Within r²SCAN, AgSiSb (R3m) is found to have a volume of 28.5 Å³ per atom.